First-principles data

Formula & Space group & Functional & Remark & Energy difference ΔE with respect to the I$\bar{4}$m2 phase [meV atom⁻¹] \\
\hline
hexagonal SiIn & P6$_3$mc & PW91 & doubtful: it includes the strain energy of another functional's geometry & 43.71 \\
cubic SiGa & Fm$\bar{3}$m & PET-OMAD-S (machine-learned potential) & - & 51.46 \\
hexagonal SnGe & P6$_3$mc & rev-vdW-DF2 & doubtful: it includes the strain energy of another functional's geometry & -89.05 \\